DFT results

## SrAgZnSi$_{2}$ (I-4m2)
DFT-r2SCAN results
plasma frequency: 4.73 eV
rms electron group velocity at E$_{F}$: 8.70 ×10⁵ m/s
resistivity–mean free path product (ρλ): 19.6 ×10⁻¹⁶ Ω m²
minimum plasma energy ħω_p: 4.33 eV
largest principal plasma frequency: 4.92 eV
best-axis ρλ: 18.9 ×10⁻¹⁶ Ω m²

## FeNiRuAl (F-43m)
DFT-r2SCAN results
plasma frequency: 4.79 eV
rms electron group velocity at E$_{F}$: 4.55 ×10⁵ m/s
resistivity–mean free path product (ρλ): 14.0 ×10⁻¹⁶ Ω m²
degree of spin polarization of the current: 85 %

## Ba$_{2}$MgFeO$_{6}$ (Fm-3m)
r²SCAN+U results
plasma frequency: 1.79 eV
rms electron group velocity at E$_{F}$: 1.82 ×10⁵ m/s
resistivity–mean free path product (ρλ): 29.8 ×10⁻¹⁶ Ω m²
degree of spin polarization of the current: -100 %

## ordered Sr$_{0.5}$Ca$_{0.5}$Au$_{2}$ (P6/mmm)
DFT-r2SCAN results
plasma frequency: 5.33 eV
rms electron group velocity at E$_{F}$: 9.38 ×10⁵ m/s
resistivity–mean free path product (ρλ): 16.7 ×10⁻¹⁶ Ω m²
minimum plasma energy ħω_p: 4.01 eV
largest principal plasma frequency: 5.88 eV
best-axis ρλ: 13.9 ×10⁻¹⁶ Ω m²

## FeRh$_{6}$Cu (P4/mmm)
DFT-r2SCAN results
plasma frequency: 6.14 eV
rms electron group velocity at E$_{F}$: 4.44 ×10⁵ m/s
resistivity–mean free path product (ρλ): 6.44 ×10⁻¹⁶ Ω m²
minimum plasma energy ħω_p: 5.94 eV
largest principal plasma frequency: 6.24 eV
best-axis ρλ: 6.25 ×10⁻¹⁶ Ω m²

## ErMnGe (Pnma)
DFT-r2SCAN results
plasma frequency: 1.96 eV
rms electron group velocity at E$_{F}$: 1.91 ×10⁵ m/s
resistivity–mean free path product (ρλ): 25.8 ×10⁻¹⁶ Ω m²
minimum plasma energy ħω_p: 1.79 eV
largest principal plasma frequency: 2.26 eV
best-axis ρλ: 18.9 ×10⁻¹⁶ Ω m²

## HoCuPb (P63mc)
DFT-r2SCAN results
plasma frequency: 2.08 eV
rms electron group velocity at E$_{F}$: 5.54 ×10⁵ m/s
resistivity–mean free path product (ρλ): 70.3 ×10⁻¹⁶ Ω m²
minimum plasma energy ħω_p: 1.40 eV
largest principal plasma frequency: 2.34 eV
best-axis ρλ: 57.4 ×10⁻¹⁶ Ω m²

## CaMg2Au4Zn (R-3m)
DFT-r2SCAN results
plasma frequency: 5.52 eV
rms electron group velocity at E$_{F}$: 8.80 ×10⁵ m/s
resistivity–mean free path product (ρλ): 15.0 ×10⁻¹⁶ Ω m²
minimum plasma energy ħω_p: 4.59 eV
largest principal plasma frequency: 5.93 eV
best-axis ρλ: 13.4 ×10⁻¹⁶ Ω m²